DFT results

initially bare amorphous Al2O3, after adsorbing 9.9 HBr per nm², 1.11 nm² cell by r2SCAN+rVV10 (remark: a rebuilt layer, which a real surface needn't reach; from a provisional projection; one patch of a glass that a learned potential made) => avg. ICOHP (O–Al back bonds, intact), before modification, surface O binding 1 added H -6.14 eV, final-state average ICOHP of the unbroken back bonds to Al of surface O atoms having 1 added H neighbors -5.34 eV